Calculated properties

At the r2SCAN+rVV10 level, CsRbNa2Cl4 (P2/m) shows a shortest Na–Cl distance of 2.84 angstrom, a shortest Rb–Cl distance of 3.26 angstrom and a shortest Cs–Cl distance of 3.32 angstrom. At the r2SCAN meta-GGA level, Ni3Au2Ga8 (Cmmm) shows a shortest Ni–Ga distance of 2.46 angstrom and a shortest Au–Ga distance of 2.58 angstrom. At the r2SCAN meta-GGA level, CaPt2AuO6 (Cmmm) shows a shortest Au–O distance of 2.02 angstrom, a shortest Pt–O distance of 2.02 angstrom and a shortest Ca–O distance of 2.34 angstrom. According to r2SCAN meta-GGA, Y2PtAu (Pmc2_1) has a shortest Y–Pt distance of 2.89 angstrom, a shortest Pt–Au distance of 2.93 angstrom and a shortest Y–Au distance of 2.96 angstrom. At the r2SCAN meta-GGA level, La2Cu2In3 (C2/m) shows a shortest Cu–In distance of 2.64 angstrom and a shortest La–Cu distance of 3.11 angstrom. According to r2SCAN+rVV10, PbEu2S3 (P-3m1) has a shortest Eu–S distance of 2.91 angstrom and a shortest Pb–S distance of 2.99 angstrom. At the r2SCAN meta-GGA level, KZn4As2P (P4/mmm) shows a shortest Zn–As distance of 2.48 angstrom, a shortest Zn–P distance of 2.57 angstrom and a shortest K–As distance of 3.56 angstrom. According to r2SCAN+rVV10, Ga2RuBr8 (C2/m) has a shortest Ga–Br distance of 2.29 angstrom and a shortest Ru–Br distance of 2.53 angstrom. According to r2SCAN+rVV10, SrSn4Te6 (P1) has a shortest Sn–Te distance of 2.76 angstrom and a shortest Sr–Te distance of 3.31 angstrom. According to r2SCAN meta-GGA, SrAgP (I41md) has a shortest Ag–P distance of 2.51 angstrom and a shortest Sr–P distance of 3.30 angstrom. At the r2SCAN meta-GGA level, Pt2In3 (P-3m1) shows a shortest Pt–In distance of 2.72 angstrom. According to r2SCAN meta-GGA, Y4Rh2CuGa (P4/mmm) has a shortest Y–Cu distance of 2.99 angstrom, a shortest Y–Rh distance of 2.99 angstrom and a shortest Y–Ga distance of 3.02 angstrom. According to r2SCAN meta-GGA, Zr4NiCuP2 (Pm) has a shortest Ni–P distance of 2.30 angstrom, a shortest Cu–P distance of 2.33 angstrom, a shortest Zr–Ni distance of 2.68 angstrom and a shortest Zr–P distance of 2.69 angstrom. According to r2SCAN+rVV10, TaNbCS2 (P3m1) has a shortest Ta–C distance of 2.22 angstrom, a shortest Nb–C distance of 2.25 angstrom, a shortest Ta–S distance of 2.48 angstrom and a shortest Nb–S distance of 2.49 angstrom. At the r2SCAN meta-GGA level, Ba3Ir4Sn16 (I4/mmm) shows a shortest Ir–Sn distance of 2.67 angstrom, a Sn–Sn nearest-neighbor distance of 2.76 angstrom and a shortest Ba–Sn distance of 3.80 angstrom. At the r2SCAN meta-GGA level, Hf6CoSn2 (P-62m) shows a shortest Hf–Co distance of 2.55 angstrom and a shortest Hf–Sn distance of 2.98 angstrom. At the r2SCAN meta-GGA level, Ca2MgZn4Ge3 (P-4m2) shows a shortest Zn–Ge distance of 2.44 angstrom, a shortest Mg–Zn distance of 2.63 angstrom and a shortest Ca–Ge distance of 3.16 angstrom. According to r2SCAN+U, Rb3Li2VF9 (C2/m) has a shortest Li–F distance of 1.83 angstrom, a shortest V–F distance of 1.84 angstrom and a shortest Rb–F distance of 2.87 angstrom. According to r2SCAN meta-GGA, AgTeSe2 (I4/mmm) has a shortest Ag–Te distance of 2.82 angstrom and a Se–Se nearest-neighbor distance of 2.82 angstrom. According to r2SCAN meta-GGA, BaTl2 (P6_3/mmc) has a Tl–Tl nearest-neighbor distance of 3.15 angstrom and a shortest Ba–Tl distance of 3.52 angstrom. According to r2SCAN meta-GGA, PbCd(SeO4)2 (R-3) has a shortest Se–O distance of 1.65 angstrom, a shortest Cd–O distance of 2.31 angstrom and a shortest Pb–O distance of 2.85 angstrom. According to r2SCAN+rVV10, CsPuBr5 (P-1) has a shortest Pu–Br distance of 2.70 angstrom and a shortest Cs–Br distance of 3.77 angstrom. At the r2SCAN+U level, Rb2NpCl8 (C2/m) shows a Cl–Cl nearest-neighbor distance of 2.00 angstrom, a shortest Np–Cl distance of 2.61 angstrom and a shortest Rb–Cl distance of 3.26 angstrom. According to r2SCAN+rVV10, Fr4CmO4 (C2/m) has a dNN(Cm–O) of 2.09 angstrom and a shortest Fr–O distance of 2.77 angstrom.